DFT-r2SCAN run on HfTaN3 [Pnma, #62] finished: energy of formation = -1.5 eV per atom
DFT-PBE run on Li5AgBi2 [P-4m2, #115] finished: calculated band gap = 0.0 eV